First-principles data

Formula; Space group; Case; Theory; Remark; E_f [eV atom⁻¹]; measured
Hf2Zr2V3Fe3W2; R3m; -; MACE-MPA-0 (machine-learned potential); -; -0.1; -
Ag4SnSb; P4/mmm; -; r2SCAN+D3(BJ); -; 0.1; -
tetragonal CdHg2ZnS4; I-42m; -; HSE06; -; -0.6; -
hexagonal ScAgGe; P-62m; -; SevenNet-l3i5 (machine-learned potential); -; -0.6; -
tetragonal Pd4Au4Ag; I4/mmm; -; mBEEF; doubtful: it includes the strain energy of another functional's geometry; -0.1; -
tetragonal KGaTe2; I-42d; -; PET-OMat-S (machine-learned potential); -; -0.7; -
rhombohedral Ca3NiMnO6; R-3c; -; mBEEF; "not the ground state; doubtful: it includes the strain energy of another functional's geometry"; -2.6; -
orthorhombic Zr4N; Cmce; -; r2SCAN+rVV10; -; -0.9; -
trigonal CsInBiH; P3m1; -; r2SCAN; -; -0.4; -
rhombohedral Pd2Sn4Sb; R-3m; -; PBEsol; -; -0.3; -
Ba2Rh2Zn; R-3m; -; r2SCAN; -; -0.3; -
Heusler TiRu2Si; -; -; LDA; doubtful: it includes the strain energy of another functional's geometry; -0.9; -
In2STe2; Imm2; -; vdW-DF-cx; doubtful: it includes the strain energy of another functional's geometry; -0.3; -
hexagonal PdSn; P63/mmc; -; PET-MAD-S 1.6 (machine-learned potential); -; -0.5; -
hexagonal Sr2Pt3Zn6; P-62m; -; HSE06; doubtful: it includes the strain energy of another functional's geometry; -0.5; -
cubic MgPtCuIn; F-43m; -; r2SCAN-L; doubtful: it includes the strain energy of another functional's geometry; -0.4; -
monoclinic CaMg5AlIn; C2/c; -; AM05; doubtful: it includes the strain energy of another functional's geometry; -0.1; -
tetragonal Fr4Na3LiTe4; I-42m; -; HSE06; -; -1.1; -
tetragonal TiAu2; I4/mmm; -; PBEsol; -; -0.5; -
monoclinic W6Ag; C2/m; -; PBEsol; -; 0.3; -
orthorhombic MgRuGa; Amm2; -; PET-MAD-S 1.6 (machine-learned potential); -; -0.3; -
hexagonal SnZnTe2; P63mc; 2D form, 1L; PBEsol+D3(BJ); -; 0.1; -
Zr3VNi8Ga4; Pm-3m; -; PET-OMat-S (machine-learned potential); -; -0.5; -
Hf3Pd3Bi2Sb; P-6; -; PET-OMat-S (machine-learned potential); -; -0.3; -
monoclinic Bi3AsSe3; P21/m; -; r2SCAN+D4; doubtful: it includes the strain energy of another functional's geometry; -0.3; -
orthorhombic La5CoAu2; Pbam; -; HSE06; doubtful: it includes the strain energy of another functional's geometry; -0.4; -
tetragonal cadmium(II) selenide (CdSe); P42/mnm; -; PET-MAD-S 1.6 (machine-learned potential); -; -0.7; CdSe (α, P63mc): formation enthalpy -142 kJ/mol (298.15 K, third-law evaluation of vapour pressures, Knudsen torsion effusion)
tetragonal Ag3Cu2; P4/mmm; -; HSE06; doubtful: it includes the strain energy of another functional's geometry; 0.0; -
MoCoGa; F-43m; -; r2SCAN; -; -0.1; -
cubic Nb6TeS; Pm-3; -; r2SCAN; -; -0.2; -
tetragonal SrTiNiAs2; I-4m2; -; r2SCAN; -; -1.0; -
tetragonal W4Pt5Cu; P4/mmm; -; HSE06; doubtful: it includes the strain energy of another functional's geometry; -0.2; -